Simulation summary

With HSE06 + spin-orbit coupling, we obtain for In$_{2}$O$_{3}$ [Pnma] an intrinsic electrical conductivity in the a direction divided by the relaxation time at 900 K of 0.00049 ×10¹⁸ per Ω m s, a conductivity-to-relaxation-time ratio (undoped, b direction, 900 K) of 0.00048 ×10¹⁸ per Ω m s and an intrinsic c-axis conductivity normalised by the relaxation time τ at 900 K of 0.00042 ×10¹⁸ per Ω m s. When Nb (Im-3m) is measured, a = 3.3 Å (293 K, X-ray diffraction). Calculations on body-centered cubic Nb with B3LYP yield an a-axis length of 3.332 Å. Calculations on HgI$_{2}$Br$_{8}$ [C2/m] with r2SCAN+rVV10 yield a mercury electric field gradient (V$_{zz}$) of -58.5 ×10²¹ V/m², a (V$_{xx}$ − V$_{yy}$)/V$_{zz}$ at the Hg site of 0.17, a modulus of the mercury nuclear quadrupole coupling e²Qq/h of 547 MHz and a highest NQR transition frequency for Hg of 275 MHz. With r2SCAN + spin-orbit coupling, we obtain for MoCr$_{2}$NaF$_{8}$ [C2/m] a magnetic anisotropy energy density of 0.56 MJ/m³ and a MAE of 0.19 meV per magnetic atom. Calculations on PtNi$_{4}$La [Cmmm] with r2SCAN + spin-orbit coupling yield a MAE of 0.037 meV per magnetic atom and a μ₀H_K of 2.8 T. With r2SCAN+U, we obtain for MnP2O6 [C2/c] (at 300 K) a lattice thermal conductivity κ$_{L}$ of an individual 100 nm crystallite along the a axis of 0.98 W/m-K and a lattice thermal conductivity κ$_{L}$ of an individual 100 nm crystallite along the c axis of 1.1 W/m-K. With r2SCAN, we obtain for Zn$_{4}$AuAg$_{2}$ [Cmmm] a gold electric field gradient (V$_{zz}$) of -6.84 ×10²¹ V/m², a (V$_{xx}$ − V$_{yy}$)/V$_{zz}$ at the Au site of 0.06, a modulus of the gold nuclear quadrupole coupling e²Qq/h of 90.4 MHz and a highest NQR transition frequency for Au of 45.2 MHz. With r2SCAN with HSE06 band edges, we obtain for the point defect Mn$_\text{Mg}$ in MgSiP$_{2}$ [Pna2$_{1}$] (optimal growth conditions for forming the defect) (remark: further charges may be stable) a defect formation energy with E$_{F}$ halfway between the VBM and CBM of 0.19 eV. With r2SCAN, we obtain for tetragonal InSm2Ge2 [P4/mbm, No. 127] an enthalpy of formation of -0.84 eV per atom. Calculations on Rb$_{6}$Cl$_{5}$ [C2/m] with r2SCAN+rVV10 yield a first-neighbor distance r(Rb–Cl) of 3.27 Å. With r2SCAN+rVV10, we obtain for F-43m InAs(100) on I-42d MgGeAs2(001) (remark: not checked against measurements) a barrier height for holes going from InAs to MgGeAs$_{2}$ of 0.19 eV. Calculations on NbO$_{5}$P [Pna2$_{1}$] (absolute temperature 300 K) with r2SCAN yield a phonon frequency below which 50% of the heat is carried of 158 cm-1. With HSE06, we obtain for V$_\text{Ge}$–V$_\text{Ge}$ in diamond-cubic Ge [Fd$\bar{3}$m] (remark: shallow levels aren't counted) a lowest stable charge state q$_{min}$ of -4 e. With r2SCAN + spin-orbit coupling, we obtain for LaMn2Al3 [P6/mmm] a magnetic anisotropy energy density of -0.10 MJ/m³ and a MAE of -0.036 meV per magnetic atom. With r2SCAN with hybrid band edges, we obtain for GaN with a Sr$_{0.9}$Tb$_{0.1}$O$_{1.05}$ overlayer (remark: a learned potential made the glass; 4f levels left out; this method missed its lab check) a valence band offset (VBO, barrier for holes) of -0.171 eV. With r2SCAN, we obtain for Ca$_{3}$CoC$_{3}$N$_{3}$ [P6$_{3}$/m] (absolute temperature 300 K) a Λ$_{median}$ of heat-carrying phonons of 15 nm and a τ$_{median}$ of heat-conducting phonons of 4.2 ps.